- monoclinic ordered Mg₀.₅Zn₀.₅Se in Cm, No. 8: r2SCAN with spin–orbit coupling r2SCAN gap with the coupling 2.44 eV
- monoclinic LiTlTiTe₃ in P2₁/m, No. 11: r2SCAN+rVV10 energy above hull 49 meV/atom, cohesive energy 3.48 eV/atom, density 6.34 g/cm³, formation energy with spin-orbit coupling -0.720 eV/atom
- Y5Rh4In in P4/mmm: r²SCAN resistivity times mean free path along worst axis 19.7 ×10⁻¹⁶ Ω m²
- orthorhombic ordered Mg₀.₅Zn₀.₅F₂ in Pnc2, No. 30: r²SCAN bulk over shear modulus 2.44, longitudinal sound speed 6.28 km/s, transverse sound speed 3.23 km/s, mean sound speed 3.62 km/s, Debye temperature 484 K, minimum lattice thermal conductivity 1.4 W/(m K)
- monoclinic La₄Ni₂Zn₃ in C2/m, No. 12: r²SCAN reflectance (450 nm) 58 %, reflectance (550 nm) 58 %, reflectance (633 nm) 59 %, reflectance (650 nm) 59 %
- hexagonal ErAuSn in P6₃mc, No. 186: r²SCAN nearest neighbours (Au–Sn) 2.80 Å, nearest neighbours (Er–Au) 2.94 Å
- monoclinic K₂ReS₄ in P2₁/m, No. 11: r2SCAN+rVV10 states at the Fermi level per eV per atom of its element (Re 5d) 1.23, states at the Fermi level per eV per atom of its element (S 3p) 0.36
- trigonal dititanium carbide in R3̄m, No. 166: r²SCAN field gradient Vzz (Ti) 0.94 ×10²¹ V/m², field gradient's asymmetry (Ti) 0.00, quadrupole coupling size (Ti) 5.59 MHz, highest NQR line (Ti) 1.20 MHz, field gradient Vzz (C) 0.69 ×10²¹ V/m², field gradient's asymmetry (C) 0.00
- ScZr2NiIr2Al3 in Amm2: r²SCAN wavelength (dip in reflectance) 620 nm, reflectance (dip in reflectance) 52 %
- triclinic Cs₃SnPS₇ in P1̄, No. 2: r2SCAN+rVV10 nearest neighbours (P–S) 1.99 Å, nearest neighbours (S–S) 2.05 Å, nearest neighbours (Sn–S) 2.33 Å, nearest neighbours (Cs–S) 3.44 Å
- KTlCdGeTe4 in I222: r2SCAN+rVV10 field gradient Vzz (K) -0.84 ×10²¹ V/m², field gradient's asymmetry (K) 0.99, quadrupole coupling size (K) 1.23 MHz, highest NQR line (K) 0.706 MHz, field gradient Vzz (Tl) -7.44 ×10²¹ V/m², field gradient's asymmetry (Tl) 0.02
- tetragonal RhAu₂Zn in P4/mmm, No. 123: r²SCAN resistivity times mean free path along worst axis 10.3 ×10⁻¹⁶ Ω m²